Simulation summary

non-crystalline In-Zn oxide of metal composition In:Zn = 2:1, O atom (bonded to 2 In and 2 Zn at 1.88 to 2.24 Å), sample 7, generated by quenching, no defect introduced; LAK on r²SCAN geometries (remark: such values missed their lab check; a learned potential made the glass); nuclear quadrupole coupling constant C_Q of ¹⁷O: -1.24 MHz
a-In–Ga–Zn–O with cation ratio In:Ga:Zn = 2:3:1, O atom (bonded to 1 In and 2 Ga; 3.02 Å from the defect) at an O vacancy holding two H (charge +2; as one H on metal and a hydroxyl; the missing O was bonded to 1 In and 2 Ga; nearest metals Ga at 1.8 Å, In at 2.2 Å, Ga at 2.5 Å, Ga at 3.4 Å and Ga at 3.8 Å); HSE06 on r²SCAN geometries (remark: such values missed their lab check; a learned potential made the glass); nuclear quadrupole coupling constant C_Q of ¹⁷O: 6.16 MHz
amorphous In-Zn oxide (In:Zn = 5:1), O atom (bonded to 3 In and 1 Zn; to 3 In without the defect; 3.83 Å from the defect) at interstitial H (charge -1; as a hydroxyl; nearest metals In at 2.6 Å, In at 3.0 Å, In at 3.0 Å, In at 3.3 Å and In at 3.3 Å); HSE06 on r²SCAN geometries (remark: such values missed their lab check; a learned potential made the glass; the structure isn't a minimum in HSE06; it may ionize in a larger cell; metals trap two of the electrons, and in HSE06 such forms are almost never as stable as charge +1; includes a lasting rearrangement of the glass); nuclear quadrupole coupling constant C_Q of ¹⁷O: -2.45 MHz
amorphous Ga-Zn oxide (Ga:Zn = 5:1), O atom (bonded to 3 Ga; 2.74 Å from the defect) at an O vacancy with two H 2.7 and 4.2 Å away (charge +2; as one H on metal and a hydroxyl; the missing O was bonded to 3 Ga; the metals nearest to the vacant site are Ga at 2.0 Å, Ga at 2.1 Å, Ga at 2.4 Å, Ga at 2.8 Å and Ga at 3.4 Å); r2SCAN meta-GGA (remark: such values missed their lab check; a learned potential made the glass); nuclear quadrupole coupling constant C_Q of ¹⁷O: 5.49 MHz; electric-field-gradient (EFG) asymmetry η: 0.44
a-In–Ga–Zn–O with cation ratio In:Ga:Zn = 1:4:1, O atom (bonded to 2 Ga and 1 Zn; 2.53 Å from the defect) at interstitial H (charge +1; as a hydroxyl; nearest metals Zn at 2.4 Å, Ga at 2.5 Å, Ga at 2.5 Å, In at 2.7 Å and In at 2.8 Å); LAK on r²SCAN geometries (remark: such values missed their lab check; a learned potential made the glass); nuclear quadrupole coupling constant C_Q of ¹⁷O: 3.10 MHz
amorphous In-Ga-Zn oxide (In:Ga:Zn = 1:1:2), O atom (neighbours Zn at 1.98 Å (which has 4 O), Zn at 2.00 Å (4 O), In at 2.15 Å (5 O), In at 2.25 Å (6 O); 2.56 Å from the defect) at an O vacancy (charge 0; the missing O was bonded to 1 In and 2 Zn; nearest metals Zn at 1.6 Å, Zn at 1.6 Å, In at 2.1 Å, Zn at 2.8 Å and In at 3.0 Å); r2SCAN meta-GGA (remark: such values missed their lab check; a learned potential made the glass); nuclear quadrupole coupling constant C_Q of ¹⁷O: 2.74 MHz; electric-field-gradient (EFG) asymmetry η: 0.45
a-In–Ga–Zn–O with cation ratio In:Ga:Zn = 2:1:3, O atom (bonded to 2 Ga and 1 Zn; 3.52 Å from the defect) at interstitial H (charge -1; as H on metal; nearest metals Zn at 1.7 Å, Ga at 1.8 Å, In at 2.6 Å, Ga at 3.0 Å and Zn at 3.0 Å); HSE06 on r²SCAN geometries (remark: such values missed their lab check; a learned potential made the glass; usually not the lowest form at this charge); nuclear quadrupole coupling constant C_Q of ¹⁷O: 4.07 MHz
amorphous In-Ga oxide (In:Ga = 1:2), O atom (bonded to 1 In and 2 Ga; 1.99 Å from the defect) at interstitial H (charge -1; as a hydroxyl; nearest metals Ga at 2.5 Å, Ga at 2.6 Å, In at 2.7 Å, In at 3.2 Å and Ga at 3.2 Å); HSE06 on r²SCAN geometries (remark: such values missed their lab check; a learned potential made the glass; metals trap two of the electrons, and in HSE06 such forms are almost never as stable as charge +1); nuclear quadrupole coupling constant C_Q of ¹⁷O: -5.12 MHz
non-crystalline In-Ga oxide of metal composition In:Ga = 3:1, O atom (bonded to 2 In and 2 Ga; 3.43 Å from the defect) at an O vacancy with one H 3.2 Å away (charge -1; as H on metal; the missing O was bonded to 4 In; the metals nearest to the vacant site are In at 1.8 Å, In at 1.8 Å, In at 2.4 Å, In at 3.8 Å and In at 3.8 Å); LAK on r²SCAN geometries (remark: such values missed their lab check; a learned potential made the glass; metals trap two of the electrons, and in HSE06 such forms are almost never as stable as charge +1); nuclear quadrupole coupling constant C_Q of ¹⁷O: -2.49 MHz
amorphous Ga-Zn oxide (Ga:Zn = 1:2), O atom (bonded to 4 Zn; 2.63 Å from the defect) at an O vacancy holding two H (charge 0; as two H on metals; the missing O was bonded to 1 Ga and 3 Zn; nearest metals Ga at 1.7 Å, Zn at 2.2 Å, Zn at 2.4 Å, Zn at 2.5 Å and Zn at 3.3 Å); LAK on r²SCAN geometries (remark: such values missed their lab check; a learned potential made the glass; includes a lasting rearrangement of the glass); nuclear quadrupole coupling constant C_Q of ¹⁷O: -1.20 MHz
non-crystalline In-Ga oxide of metal composition In:Ga = 1:1, O atom (bonded to 2 In and 1 Ga; 3.05 Å from the defect) at an O vacancy (charge 0; the missing O was bonded to 1 In and 2 Ga; nearest metals Ga at 1.4 Å, In at 1.9 Å, Ga at 2.2 Å, In at 3.6 Å and Ga at 3.7 Å); LAK on r²SCAN geometries (remark: such values missed their lab check; a learned potential made the glass); nuclear quadrupole coupling constant C_Q of ¹⁷O: 1.95 MHz
amorphous In-Zn oxide (In:Zn = 1:2), O atom (bonded to 2 In and 1 Zn; 3.36 Å from the defect) at an O vacancy holding two H (charge 0; as two H on metals; the missing O was bonded to 1 In and 3 Zn; nearest metals Zn at 1.8 Å, In at 1.8 Å, Zn at 2.2 Å, Zn at 2.7 Å and In at 3.2 Å); HSE06 on r²SCAN geometries (remark: such values missed their lab check; a learned potential made the glass); nuclear quadrupole coupling constant C_Q of ¹⁷O: 5.17 MHz
a-In–Ga–Zn–O with cation ratio In:Ga:Zn = 1:2:1, O atom (bonded to 1 In and 3 Ga; 3.25 Å from the defect) at an O vacancy with one H 3.5 Å away (charge -1; as H on metal; the missing O was bonded to 1 In and 2 Ga; the metals nearest to the vacant site are In at 1.5 Å, Ga at 1.7 Å, In at 2.6 Å, Ga at 2.9 Å and Ga at 3.2 Å); HSE06 on r²SCAN geometries (remark: such values missed their lab check; a learned potential made the glass; metals trap two of the electrons, and in HSE06 such forms are almost never as stable as charge +1); nuclear quadrupole coupling constant C_Q of ¹⁷O: 3.02 MHz
a-In–Ga–Zn–O with cation ratio In:Ga:Zn = 1:3:2, O atom (bonded to 1 Ga and 2 Zn; to 1 In, 1 Ga and 2 Zn without the defect; 2.88 Å from the defect) at an O vacancy (charge 0; the missing O was bonded to 1 In, 1 Ga and 2 Zn; nearest metals In at 1.5 Å, Zn at 1.8 Å, Ga at 2.0 Å, Zn at 2.5 Å and Ga at 3.6 Å); LAK on r²SCAN geometries (remark: such values missed their lab check; a learned potential made the glass; the sign means little, as η is near 1); nuclear quadrupole coupling constant C_Q of ¹⁷O: 2.69 MHz
a-In–Ga–Zn–O with cation ratio In:Ga:Zn = 3:1:1, O atom (bonded to 2 In and 1 Ga; 2.86 Å from the defect) at an O vacancy (charge +2; the missing O was bonded to 3 In and 1 Zn; nearest metals Zn at 2.1 Å, In at 2.3 Å, In at 2.4 Å, In at 2.6 Å and Ga at 3.8 Å); r2SCAN meta-GGA (remark: such values missed their lab check; a learned potential made the glass); nuclear quadrupole coupling constant C_Q of ¹⁷O: 6.43 MHz; electric-field-gradient (EFG) asymmetry η: 0.46
non-crystalline Ga-Zn oxide of metal composition Ga:Zn = 1:1, O atom (bonded to 4 Zn; 3.58 Å from the defect) at an O vacancy (charge +2; the missing O was bonded to 1 Ga and 2 Zn; nearest metals Ga at 2.3 Å, Zn at 2.4 Å, Zn at 2.9 Å, Ga at 2.9 Å and Ga at 3.1 Å); HSE06 on r²SCAN geometries (remark: such values missed their lab check; a learned potential made the glass); nuclear quadrupole coupling constant C_Q of ¹⁷O: 1.88 MHz
non-crystalline Ga-Zn oxide of metal composition Ga:Zn = 2:1, O atom (bonded to 3 Ga at 1.85 to 2.08 Å), sample 3, generated by quenching, no defect introduced; r²SCAN with semicore states (remark: such values missed their lab check; a learned potential made the glass); nuclear quadrupole coupling constant C_Q of ¹⁷O: 5.65 MHz
non-crystalline In-Ga oxide of metal composition In:Ga = 2:1, O atom (bonded to 2 In and 1 Ga at 1.85 to 2.14 Å) (the lower in coupling of 2 such), sample 4, generated by quenching, no defect introduced; LAK on r²SCAN geometries (remark: such values missed their lab check; a learned potential made the glass); nuclear quadrupole coupling constant C_Q of ¹⁷O: 2.50 MHz
amorphous Ga2O3, O atom (bonded to 3 Ga; 3.09 Å from the defect) at an O vacancy with one H 2.5 Å away (charge -1; as H on metal; the missing O was bonded to 3 Ga; the metals nearest to the vacant site are Ga at 1.1 Å, Ga at 1.6 Å, Ga at 2.5 Å, Ga at 3.1 Å and Ga at 3.4 Å); LAK on r²SCAN geometries (remark: such values missed their lab check; a learned potential made the glass; metals trap two of the electrons); nuclear quadrupole coupling constant C_Q of ¹⁷O: 5.33 MHz
amorphous In-Zn oxide (In:Zn = 1:3), O atom (bonded to 1 In and 3 Zn; 3.26 Å from the defect) at an O vacancy holding one H (charge +1; as H on metal; the missing O was bonded to 4 Zn; nearest metals Zn at 1.9 Å, Zn at 2.0 Å, Zn at 2.0 Å, Zn at 3.0 Å and Zn at 3.5 Å); LAK on r²SCAN geometries (remark: such values missed their lab check; a learned potential made the glass); nuclear quadrupole coupling constant C_Q of ¹⁷O: 2.85 MHz
amorphous In-Ga-Zn oxide (In:Ga:Zn = 2:1:2), O atom (bonded to 2 Ga and 2 Zn; 3.41 Å from the defect) at an O vacancy holding one H (charge +1; as H on metal; the missing O was bonded to 1 In and 3 Zn; nearest metals Zn at 1.9 Å, Zn at 2.3 Å, Zn at 2.5 Å, In at 2.8 Å and Zn at 3.8 Å); r2SCAN meta-GGA (remark: such values missed their lab check; a learned potential made the glass); nuclear quadrupole coupling constant C_Q of ¹⁷O: 3.76 MHz; electric-field-gradient (EFG) asymmetry η: 0.74
non-crystalline Ga-Zn oxide of metal composition Ga:Zn = 1:5, O atom (bonded to 4 Zn; 3.08 Å from the defect) at an O vacancy (charge 0; the missing O was bonded to 1 Ga and 3 Zn; nearest metals Zn at 1.5 Å, Zn at 1.6 Å, Zn at 1.6 Å, Ga at 2.6 Å and Zn at 3.2 Å); HSE06 on r²SCAN geometries (remark: such values missed their lab check; a learned potential made the glass); nuclear quadrupole coupling constant C_Q of ¹⁷O: -1.98 MHz
a-In–Ga–Zn–O with cation ratio In:Ga:Zn = 1:3:6, O atom (bonded to 4 Zn at 1.95 to 2.02 Å), sample 5, generated by quenching, no defect introduced; r²SCAN with semicore states (remark: such values missed their lab check; a learned potential made the glass); nuclear quadrupole coupling constant C_Q of ¹⁷O: -0.93 MHz
a-In–Ga–Zn–O with cation ratio In:Ga:Zn = 3:1:2, O atom (bonded to 2 In and 1 Ga; 3.44 Å from the defect) at interstitial H (charge +1; as a hydroxyl; nearest metals Zn at 2.4 Å, Zn at 2.5 Å, Zn at 2.7 Å, Zn at 2.8 Å and Ga at 3.1 Å); HSE06 on r²SCAN geometries (remark: such values missed their lab check; a learned potential made the glass); nuclear quadrupole coupling constant C_Q of ¹⁷O: 3.64 MHz
a-In–Ga–Zn–O with cation ratio In:Ga:Zn = 3:2:1, O atom (bonded to 4 In; 3.83 Å from the defect) at interstitial H (charge -1; as a hydroxyl; nearest metals Ga at 2.3 Å, In at 2.3 Å, In at 2.6 Å, In at 2.9 Å and Ga at 2.9 Å); HSE06 on r²SCAN geometries (remark: such values missed their lab check; a learned potential made the glass; it may ionize in a larger cell; metals trap two of the electrons, and in HSE06 such forms are almost never as stable as charge +1); nuclear quadrupole coupling constant C_Q of ¹⁷O: -2.21 MHz
non-crystalline In-Ga oxide of metal composition In:Ga = 1:5, O atom (bonded to 3 Ga; 2.53 Å from the defect) at an O vacancy holding one H (charge -1; as H on metal; the missing O was bonded to 3 Ga; nearest metals Ga at 1.6 Å, Ga at 1.8 Å, Ga at 2.5 Å, Ga at 3.4 Å and Ga at 3.6 Å); r2SCAN meta-GGA (remark: such values missed their lab check; a learned potential made the glass; metals trap two of the electrons, and in HSE06 such forms are almost never as stable as charge +1); nuclear quadrupole coupling constant C_Q of ¹⁷O: 5.70 MHz; electric-field-gradient (EFG) asymmetry η: 0.24
non-crystalline In-Zn oxide of metal composition In:Zn = 1:1, O atom (bonded to 1 In and 3 Zn; 2.99 Å from the defect) at interstitial H (charge -1; as a hydroxyl; nearest metals Zn at 2.6 Å, Zn at 2.6 Å, In at 2.7 Å, In at 2.7 Å and Zn at 3.0 Å); LAK on r²SCAN geometries (remark: such values missed their lab check; a learned potential made the glass; it may ionize in a larger cell; metals trap two of the electrons, and in HSE06 such forms are almost never as stable as charge +1; includes a lasting rearrangement of the glass); nuclear quadrupole coupling constant C_Q of ¹⁷O: 2.34 MHz
amorphous In-Zn oxide (In:Zn = 1:5), O atom (bonded to 4 Zn; 3.74 Å from the defect) at interstitial H (charge -1; as a hydroxyl; nearest metals Zn at 2.5 Å, Zn at 2.6 Å, Zn at 2.6 Å, Zn at 2.7 Å and In at 2.7 Å); r2SCAN meta-GGA (remark: such values missed their lab check; a learned potential made the glass; it may ionize in a larger cell; metals trap two of the electrons, and in HSE06 such forms are almost never as stable as charge +1; includes a lasting rearrangement of the glass); nuclear quadrupole coupling constant C_Q of ¹⁷O: -2.11 MHz; electric-field-gradient (EFG) asymmetry η: 0.26
a-In–Ga–Zn–O with cation ratio In:Ga:Zn = 5:1:3, O atom (bonded to 3 In and 1 Zn; 3.38 Å from the defect) at an O vacancy holding one H (charge +1; as H on metal; the missing O was bonded to 2 In and 2 Zn; nearest metals Zn at 1.9 Å, Zn at 2.0 Å, In at 2.2 Å, In at 2.4 Å and Ga at 3.3 Å); LAK on r²SCAN geometries (remark: such values missed their lab check; a learned potential made the glass); nuclear quadrupole coupling constant C_Q of ¹⁷O: 2.17 MHz
a-In–Ga–Zn–O with cation ratio In:Ga:Zn = 4:2:3, O atom (bonded to 2 In and 1 Ga; 3.98 Å from the defect) at an O vacancy (charge 0; the missing O was bonded to 2 In and 2 Zn; nearest metals Zn at 1.8 Å, In at 1.9 Å, Zn at 2.1 Å, In at 2.4 Å and Ga at 3.4 Å); HSE06 on r²SCAN geometries (remark: such values missed their lab check; a learned potential made the glass); nuclear quadrupole coupling constant C_Q of ¹⁷O: 5.17 MHz